Compound	Space group	System	Functional	Remark	Result
LaCu2Ge2	I4/mmm	Ru substituting for Cu, 1 in 10	r2SCAN	-	N(E) within ~0.4 eV of E_F 0.339 states/eV per atom
HfZr3N4	Cmmm	-	PBEsol	-	N(E) within ~0.4 eV of E_F 0.322 states/eV per atom
Si2CGe	P3m1	-	PBEsol	-	N(E) within ~0.4 eV of E_F 0.224 states/eV per atom
Ge2Si9C	P3m1	substitutional Bi on the Ge site (BiGe) (next to 3 C and 1 Si), 1 in 6	PBEsol	doubtful: the average over energy may be far from the value at the Fermi level itself, and can even change the other way	N(E) within ~0.4 eV of E_F 0.096 states/eV per atom
Nb2Se3Te	P3m1	neutral antisite Te on the Se sublattice (TeSe) (site 1 of 3), under +1% of biaxial strain in the (0001) plane, 24-atom cell	LDA	-	N(E) within ~0.4 eV of E_F 0.674 states/eV per atom
C15 HfZn2	Fd-3m	-	r2SCAN	-	N(E) within ~0.4 eV of E_F 0.867 states/eV per atom
HfZr2N3	Immm	substitutional C on the N site (CN) (site 1 of 2), 16.7% C	PBE	doubtful: the k-mesh, or the interpolation on it, may be too coarse	N(E) within ~0.4 eV of E_F 0.284 states/eV per atom
Zr3Ta4C7	C2/m	-	r2SCAN	-	N(E) within ~0.4 eV of E_F 0.270 states/eV per atom
Ga2AlPSb2	P3m1	substitutional Zn on the Al site (ZnAl), 1 in 4	PBEsol	-	N(E) within ~0.4 eV of E_F 0.135 states/eV per atom
γ-molybdenum monocarbide	P-6m2	-	PBE	-	N(E) within ~0.4 eV of E_F 0.232 states/eV per atom
A15 niobium-tin	-	-	LDA (VWN)	doubtful	N(E) within ~0.4 eV of E_F 1.082 states/eV per atom
VPt3	Pm-3m	neutral vanadium vacancy (Vac_V), 32-atom cell	PBE	-	N(E) within ~0.4 eV of E_F 1.039 states/eV per atom; electron spin polarization in an energy window around E_F 52.62 %; net magnetic moment of the simulation cell (spin only) 6.478 μB; maximum site-projected spin moment 1.487 μB